Simulation summary

cubic AgSnBi in F4̄3m by PBEsol -> second-order elastic constant C44 4.37 GPa, polycrystalline Poisson's ratio ν (Hill average) 0.443, aggregate compressional wave velocity VP 2.885 km/s, aggregate shear-wave velocity VS 0.925 km/s, Debye temperature ΘD from the average sound velocity 105.2 K